Computed values

Q: What does LDA give for ZrO2, polar orthorhombic Pca21 structure, O sublattice 3.12% vacant with no charge compensation ((001) orientation, -2% equibiaxial strain, Zr32O62 simulation cell, homogeneous P reversal via polar/spacer layer role exchange) (remark: the same calculation in r2SCAN+rVV10 missed its lab check; an electronic state is unsure; real films switch at far lower fields)?
A: The intrinsic coercive field from the path's steepest slope (forward) is 11.2 MV/cm and the intrinsic coercive field from the path's steepest slope (backward) is 10.2 MV/cm.

Task: estimate the rev-vdW-DF2 result for Al(C2H5)3 adsorbed on Al-terminated γ-TiAl(110) precovered with 8.8 CH3 per nm² (surface cell area 1.37 nm²) (remark: the surface itself rearranges; the layer has a lower arrangement that the search missed; the search may have missed a lower arrangement of the layer; may include a further rebuilding of the surface; the layer is metastable).
Answer: longest Al-C bond length within the adsorbate 2.00 Å and longest C-C bond length within the adsorbate 1.54 Å

Task: estimate the r2SCAN molecular dynamics result for the recoil ejection of SiH from the surface of p(2×2)-reconstructed Si(100) slab (initially adsorbate-free, tilted dimers) with H added at a surface density of 1.7 nm⁻² (one run with SiH recoiling as a unit at an initial 9.505 eV along the outward normal, bound to the surface by 3 Si–Si bonds, its Si starting 1.38 Å below the uppermost atom, 1.18 nm² supercell at 0 K).
Answer: kinetic energy of the SiH along the normal (at 6.91 fs) 8.45 eV, kinetic energy of the SiH along the normal (at 14.36 fs) 6.26 eV, kinetic energy of the SiH along the normal (at 23.42 fs) 3.96 eV, kinetic energy of the SiH along the normal (at 32.84 fs) 2.99 eV, kinetic energy of the SiH along the normal (at 44.25 fs) 2.28 eV and kinetic energy of the SiH along the normal (at 58.58 fs) 1.63 eV

Task: estimate the rev-vdW-DF2//r2SCAN+rVV10 result for the reaction BH3 → BH2* + H* (dissociative adsorption) on uncovered Rh(111) surface (0.99 nm² surface cell) (remark: not checked against measurements; its electronic state is in doubt; r2SCAN+rVV10's magnetism here may be an artefact).
Answer: adsorption energy before reaction (negative if bound) -2.63 eV

Q: What does LAK on r2SCAN geometries give for an H atom (neighbours Ga at 1.58 Å (which has 3 O), In at 2.41 Å (5 O); nearest O at 2.76 and 2.78 Å) at an O vacancy holding one H (charge +1; as H on metal; the missing O was bonded to 1 In, 2 Ga and 1 Zn; nearest metals Ga at 1.8 Å, In at 2.3 Å, Ga at 2.8 Å, Zn at 2.9 Å and Zn at 3.2 Å) in amorphous indium gallium zinc oxide with an atomic ratio of In:Ga:Zn = 1:4:1 (remark: such values missed their lab check, which had only other elements; a learned potential made the glass)?
A: The quadrupole coupling C_Q of ²H is 0.071 MHz and the field-gradient asymmetry η is 0.16.

Task: estimate the r2SCAN with a full core hole result for an O atom (neighbours Ga at 1.93 Å (which has 4 O), In at 2.08 Å (5 O), In at 2.23 Å (6 O); 1.95 Å from the defect) at an O vacancy (charge +2; the missing O was bonded to 3 In and 1 Zn; nearest metals In at 2.1 Å, In at 2.4 Å, In at 2.7 Å, Zn at 2.8 Å and Zn at 3.4 Å) in amorphous indium gallium zinc oxide with an atomic ratio of In:Ga:Zn = 2:1:3 (remark: such values missed their lab check; a learned potential made the glass; includes a lasting rearrangement of the glass).
Answer: shift of the onset of the O K-edge absorption (relative to the same atom without the defect) -0.87 eV and shift of the centroid of the O K-edge absorption (relative to the same atom without the defect) -0.13 eV

Task: estimate the TASK result for an interface-adjacent H interstitial in the HfO2/GaN(0001) heterostructure (Ga-face (0001) GaN/amorphous HfO2 interface 1, 1.0 Å on the a-HfO2 side, bonded to 1 O in charge state +1, to 2 Hf in charge state -1) (remark: one site in one model; not converged with the cell's size; the same calculation in HSE06 missed its lab check).
Answer: transition level above valence band of GaN (+1/-1) 2.22 eV

Task: estimate the HSE06 on r2SCAN geometries result for an O atom (bonded to 1 In and 3 Zn; to 1 In and 2 Zn without the defect; 2.60 Å from the defect) at an O vacancy with one H 2.9 Å away (charge -1; as H on metal; the missing O was bonded to 1 Ga and 2 Zn; the metals nearest to the vacant site are Ga at 1.5 Å, Zn at 1.7 Å, Zn at 1.8 Å, Zn at 2.7 Å and Ga at 3.3 Å) in amorphous indium gallium zinc oxide with an atomic ratio of In:Ga:Zn = 1:3:6 (remark: such values missed their lab check; a learned potential made the glass; metals trap two of the electrons, and in HSE06 such forms are almost never as stable as charge +1).
Answer: quadrupole coupling C_Q of ¹⁷O 2.39 MHz

Task: estimate the r2SCAN on HSE06 geometries result for manganese on the boron site (Mn_B) in cubic boron nitride (charge +2, spin 1, about Td symmetry, nucleus: B with 4 N at 1.55 to 1.57 Å, 4.44 Å from the atom with the most spin, mean of 12 alike).
Answer: quadrupole coupling eQVzz/h of ¹¹B -0.23 MHz and net spin on the atom (in its Voronoi cell) 0.000 electrons

Q: What does PBEsol give for Ta substituting for Al at the coincidence interface of NiAl(110) with O-terminated α-quartz SiO2(0001) (one solute atom per 1.74 nm², matched at 15:8 surface cells, rotated by 30°, SiO2 strained by 2.9% and 0.8%) (remark: the same calculation in r2SCAN missed its lab check; an idealized interface, with no sites tried inside the SiO2; the partner has distorted; the fracture surfaces are metastable; the conductor would break within itself first; the bare oxygen-rich face may have a lower form)?
A: The Rice-Wang change in the work of separation per solute atom (negative if embrittling) (solute on the NiAl fracture surface) is 0.62 eV.

Q: What does PBEsol give for the band of the Si-O stretch of OH bonded to Si (mixed with the bend of OH bonded to Si; motion of the slab's own bonds; 5 modes per cell) at the reacting site before the step O-H* + BCl3 → O-BCl2* + HCl on Q³ α-cristobalite SiO2(101) surface (4.9 SiOH nm⁻²) (cell area 1.6 nm²)?
A: The mean length of the stretching bonds is 1.641 Å.

Q: What does rev-vdW-DF2 give for the band of the umbrella of CH3 bonded to N (6 modes per cell) at the reacting site after the step N-H* + Hf(NMe2)4 → N-Hf(NMe2)3* + HNMe2 on amorphous Si3N4 with 4.3 NH2 and 4.3 NH per nm² (1.2 nm² cell) (remark: not checked against measurements; one small patch, and a learned potential made the glass; the product may have lower forms)?
A: The infrared intensity (per cell, field normal to the surface) is 1.5 km/mol.

Task: estimate the PBE0-D3(BJ)//ωB97X-D3(BJ) result for a ligand-exchange intermediate for ReCl5(g) + BH3(g) → ReHCl4(g) + BH2Cl(g) (2S + 1 = 3, old and new bonds coexisting) (remark: not checked against measurements; strong spin-orbit coupling is left out).
Answer: enthalpy at 298 K relative to the separated reactants -91.9 kJ/mol

Task: estimate the rev-vdW-DF2//r2SCAN+rVV10 result for the etch reaction MgF2(s) + en(g) → MgF2(en)(g) (en = ethylenediamine) of periodic bulk crystal of MgF2 (P42/mnm) (remark: only r2SCAN+rVV10 has a lab check's verdict).
Answer: overall reaction energy per atom removed 1.87 eV

Q: What does r²SCAN give for cleavage through a sheet of Ti on Mo sites in the (001) plane of molybdenum disilicide (MoSi2) (I4/mmm, no. 139) (C11b structure, Ti sheet of 2.44 nm⁻² or 1 per 4 primitive surface cells, uncharged cell, fracture plane between atomic layers spaced 1.33 Å, Si outermost on each face, relaxed cleaved surface carrying the Ti)?
A: The work function (of the face with Ti) is 4.40 eV.

Q: What does ωB97X-D3(BJ) give for the transition state of the gas-phase protolysis SiF4 + CH3C(O)OH → SiF3OC(CH3)(O) + HF (singlet path)?
A: The H-F distance (forming bond) is 1.03 Å and the H-F Mayer bond order (forming bond) is 0.70.

Task: estimate the r2SCAN+rVV10 result for the reaction ZrH4* → Zr vacancy + ZrH4(g) at a top Zr atom (originally bonded to 6 F) on ZrF4 (amorphous) (1.39 nm² surface cell) (remark: not checked against measurements; one site of one small amorphous model).
Answer: desorption energy of the etch product 4.40 eV

Task: estimate the HSE06 ΔSCF on r2SCAN+rVV10 geometries result for a surface O atom (bonded to Zn, and to Si of the adsorbate; accepting 2 H bonds from O; 0.1 Å above the adsorbate-free surface's top heavy atom) beside the adsorbed product of the step O-H* + Si2Cl6 → O-Si(SiCl3)Cl2* + HCl (SiCl3 = trichlorosilyl) on hydroxylated wurtzite ZnO(10-10) bearing terminal OH, bridging OH and H2O at 3.0, 3.0 and 3.0 per nm² respectively (adsorbate coverage of 0.75 per nm²) (remark: its lab check passed, but had no case like this; the product may have lower forms).
Answer: core-level O 1s binding energy (from the vacuum level of the adsorbate-free surface, calibrated to one measured line) 535.71 eV and core-level O 1s binding-energy shift (relative to the substrate's own line) 0.76 eV

Q: What does PBEsol give for a (101) superlattice of rutile TiO2 and SnO2 (3 and 1 cation planes in turn, stress-free, space group Pc, the ideal rutile cell's axes, single domain at 0 K and fixed strain) (remark: the same calculation in r2SCAN+rVV10 missed its lab check; the rutile cell can't hold a distortion that may lower it; functionals disagree on whether it's polar; the cell is polar, so this may be a frozen ferroelectric's response; undoped rutile TiO2 comes out much too soft)?
A: The permittivity between fields of ±1 MV/cm (normal to the layers) is 43.8, the polarization induced by 1 MV/cm (normal to the layers, in the stiffer sense) is 3.78 μC/cm², the energy density stored at 1 MV/cm (normal to the layers, in the stiffer sense) is 1.89 J/cm³, the polarization induced by 1 MV/cm (normal to the layers, in the softer sense) is 3.80 μC/cm² and the energy density stored at 1 MV/cm (normal to the layers, in the softer sense) is 1.90 J/cm³.

Task: estimate the transition-state theory with Eckart tunneling on r2SCAN-D4//ωB97X-D3(BJ) result for the protonolysis reaction SnCl4(g) + HBr(g) → SnBrCl3(g) + HCl(g) (remark: the same calculation in ωB97M-V missed its lab check on rates).
Answer: log10 of the rate constant in cm³ molecule⁻¹ s⁻¹ (100 °C, high-pressure limit) -19.8, log10 of the rate constant in cm³ molecule⁻¹ s⁻¹ (200 °C, high-pressure limit) -18.3, log10 of the rate constant in cm³ molecule⁻¹ s⁻¹ (300 °C, high-pressure limit) -17.3 and log10 of the rate constant in cm³ molecule⁻¹ s⁻¹ (400 °C, high-pressure limit) -16.5

Q: What does r²SCAN give for a Zn atom (neighbours O at 1.88, 1.90 and 2.13 Å; H at 1.63 Å; nearest metal Zn at 2.78 Å; 1.63 Å from the defect) at an O vacancy holding one H (charge -1; as H on metal; the missing O was bonded to 1 In and 2 Zn; nearest metals Zn at 1.9 Å, Zn at 2.0 Å, In at 2.4 Å, In at 2.7 Å and Zn at 2.8 Å) in amorphous indium gallium zinc oxide with an atomic ratio of In:Ga:Zn = 5:1:6 (remark: such values missed their lab check; a learned potential made the glass; metals trap two of the electrons, and in HSE06 such forms are almost never as stable as charge +1)?
A: The quadrupole coupling C_Q of ⁶⁷Zn is 28.7 MHz and the field-gradient asymmetry η is 0.70.

Q: What does ωB97X-D3(BJ) give for the transition state for the gas-phase abstraction reaction HfCl4 + GeH3 → HfCl3 + GeH3Cl (doublet pathway)?
A: The Hf-Cl distance (breaking bond) is 2.71 Å, the Hf-Cl Mayer bond order (breaking bond) is 0.34, the Ge-Cl distance (forming bond) is 2.21 Å and the Ge-Cl Mayer bond order (forming bond) is 0.83.

Q: What does TASK on r2SCAN geometries give for InGaZnO4 (space group R3m) doped with 1.4×10²¹ cm⁻³ Sc on 11.1% of the In sites (Ga and Zn ordered into separate layers, periodic impurities in the neutral charge state, lattice vectors from r2SCAN before doping, SOC off) (remark: not checked against measurements)?
A: The shift of the valence band edge on doping (aligned at the host's cores) is 0.001 eV, the spectral weight kept by the valence band edge is 99 %, the share of the valence band edge on Sc is 0.0 %, the shift of the conduction band edge on doping (aligned at the host's cores) is 0.129 eV, the spectral weight kept by the conduction band edge is 98 % and the share of the conduction band edge on Sc is 0.6 %.

Q: What does r²SCAN give for a Ga atom (bonded to 5 O; 3.37 Å from the defect) at interstitial H (charge +1; as a hydroxyl; nearest metals Ga at 2.3 Å, In at 2.7 Å, Ga at 3.1 Å, In at 3.3 Å and Ga at 3.3 Å) in a-InGaO (In:Ga = 1:2) (remark: such values missed their lab check; a learned potential made the glass)?
A: The quadrupole coupling C_Q of ⁷¹Ga is 14.7 MHz and the field-gradient asymmetry η is 0.88.

Q: What does TASK on r2SCAN+rVV10 geometries give for 2H-MoS2 (P63/mmc) with O on 1% of the S sites (3.7×10²⁰ cm⁻³) (bulk layered crystal, periodic array of neutral dopants, at the undoped r2SCAN+rVV10 lattice, no spin-orbit coupling) (remark: not checked against measurements)?
A: The energy of the conduction valley at K relative to the valley between Γ and K (undoped host) is -0.071 eV and the change on doping in the energy of the conduction valley at K relative to the valley between Γ and K is -0.034 eV.

Q: What does rev-vdW-DF2 give for the reaction CH3* → CH2* + H* on Mo(321) precovered with 7.2 CH3 per nm² (1.11 nm² cell) (remark: not checked against measurements; the search may have missed a lower arrangement of the layer)?
A: The reaction energy (each species adsorbed separately) is -0.52 eV.

Task: estimate the LDA result for monoclinic (P21/c) HfO2 with Si on 6.25% of the cation sites and Ce on 6.25% of the cation sites (stress-free, one quasi-random Hf28Si2Ce2O64 cell) (remark: not checked against measurements).
Answer: energy relative to the polar Pca21 phase -38.0 meV per formula unit

Task: estimate the r²SCAN result for a hydrogen–zinc defect pair (H_i–Zn_Ga) in zinc-blende gallium arsenide (F-43m, no. 216) (q = 0).
Answer: Bader charge of Ga (mean over 2 atoms 4.4 Å from the defect's centre) 0.66 e

Q: What does HSE06 on r2SCAN+rVV10 geometries give for a (001)-stacked superlattice of MgO and ZnO, both in the sodium chloride structure (period: 2 + 1 cation planes, stress: zero, space group: I4/mmm) (remark: not checked against measurements)?
A: The calculated band gap is 4.37 eV.

Task: estimate the r2SCAN+rVV10 result for the etch step (*C)3CH + NF2(g) → (*C)3C• + NHF2(g) (NF2• taking H) on diamond(111), with one H on each top C atom (0.88 nm² cell).
Answer: zero-point correction to the transition-state energy (relative to the separated reactants) -0.12 eV and zero-point correction to the reaction energy (from the separated reactants to the separated products) 0.02 eV

Task: estimate the r2SCAN ΔSCF result for a vacancy–magnesium defect pair (v_Ga–Mg_Ga) in zinc-blende gallium phosphide (F-43m, no. 216) (charge -2, atom: Mg with 4 P at 2.47 to 2.69 Å, part of the defect) (remark: such values missed their lab check, which had only other elements; one k-point can split like atoms by about 0.3 eV; the frozen core may make Mg's shifts 10 to 20% too large).
Answer: core-level Mg 2p binding-energy shift (relative to Mg on Ga's site at charge -1) 0.65 eV, initial-state part of the Mg 2p shift (relative to Mg on Ga's site at charge -1) 0.70 eV and final-state (screening) part of the Mg 2p shift (relative to Mg on Ga's site at charge -1) -0.05 eV

Task: estimate the r2SCAN+rVV10 in VASP result for pyridine adsorbed on AlN(10-10), with one OH on each top Al and one H on each top N (1.08 intact molecules per nm²) (remark: not checked against measurements; the surface is metastable, as it has a lower form).
Answer: adsorption energy (negative if bound) -0.62 eV